DFT results

Q: What does DD-PBE0 give for TiMnO4 (P2_1/c)?
A: The calculated widest gap in the density of states around E_F is 1.516 eV, the calculated gap between the highest occupied and lowest unoccupied levels is 1.516 eV and the maximum atom-resolved spin moment is 2.531 Bohr magnetons.

Task: estimate the DFT-HSE06 result for the neutral magnesium vacancy in MgCdZn2O4 (I-42m) (supercell size: 32 atoms).
Answer: calculated widest gap in the density of states around E_F 0.983 eV, calculated gap between the highest occupied and lowest unoccupied levels 0.625 eV, total spin magnetic moment of the cell 2 Bohr magnetons and maximum atom-resolved spin moment 0.418 Bohr magnetons

Q: What does r2SCAN0 give for YSc3In2N6 (Amm2)?
A: The calculated widest gap in the density of states around E_F is 2.865 eV and the calculated gap between the highest occupied and lowest unoccupied levels is 2.865 eV.

Q: What does DFT-HSE06 give for barium on the potassium site (site 2 of 2) in K2Li4AsSb (Pmm2) (1 in every 8 substituted) (remark: doubtful: the moment doesn't fit the electron count, so bands are partly filled on this k-mesh)?
A: The calculated widest gap in the density of states around E_F is 0.933 eV, the calculated gap between the highest occupied and lowest unoccupied levels is 0.000 eV, the total spin magnetic moment of the cell is 0.750 Bohr magnetons and the maximum atom-resolved spin moment is 0.142 Bohr magnetons.

Q: What does PBEsol0 give for a neutral S-on-Hg antisite (site 2 of 2) in CdHg3S2Te2 (Amm2) (32-atom cell)?
A: The calculated widest gap in the density of states around E_F is 1.215 eV and the calculated gap between the highest occupied and lowest unoccupied levels is 1.215 eV.

Task: estimate the r2SCANh result for the neutral indium vacancy (next to 4 P) in In4P3As (P-4m2) (supercell size: 32 atoms) (remark: doubtful: the moment doesn't fit the electron count, so bands are partly filled on this k-mesh).
Answer: calculated widest gap in the density of states around E_F 0.618 eV, calculated gap between the highest occupied and lowest unoccupied levels 0.000 eV, total spin magnetic moment of the cell 0.750 Bohr magnetons and maximum atom-resolved spin moment 0.128 Bohr magnetons

Q: What does r2SCAN+D3(BJ) give for BaLu2O4 (I4_1/amd)?
A: The calculated widest gap in the density of states around E_F is 3.373 eV and the calculated gap between the highest occupied and lowest unoccupied levels is 3.373 eV.

Task: estimate the DFT-HSE06 result for silicon on the arsenic site in GaAlAsSb (P-4m2) (1 in every 8 substituted).
Answer: calculated widest gap in the density of states around E_F 0.973 eV and calculated gap between the highest occupied and lowest unoccupied levels 0.000 eV

Task: estimate the DFT-HSE06 result for La2MoO5 (I4/m).
Answer: calculated widest gap in the density of states around E_F 1.402 eV, calculated gap between the highest occupied and lowest unoccupied levels 1.311 eV and maximum atom-resolved spin moment 0.385 Bohr magnetons

Q: What does DFT-HSE06 give for the neutral arsenic vacancy (site 2 of 4) in Ga3PAs2 (Pm) (supercell size: 24 atoms)?
A: The calculated widest gap in the density of states around E_F is 0.354 eV and the calculated gap between the highest occupied and lowest unoccupied levels is 0.000 eV.

Task: estimate the HSEsol result for neutral titanium on the zirconium site (site 1 of 2) in a sheet of Zr2TiPdTe8 (supercell size: 36 atoms).
Answer: calculated widest gap in the density of states around E_F 0.203 eV and calculated gap between the highest occupied and lowest unoccupied levels 0.203 eV

Task: estimate the DFT-HSE06 result for antiperovskite Sr3GeO (Pnma).
Answer: calculated widest gap in the density of states around E_F 0.836 eV and calculated gap between the highest occupied and lowest unoccupied levels 0.836 eV